Calculated properties

According to r²SCAN, CuSiTi(001) surface (space group Pnma) (Ti termination above Si) has a surface relaxation Δz of the outer Ti atoms (relative to the slab center, outward positive) of -0.12 Å.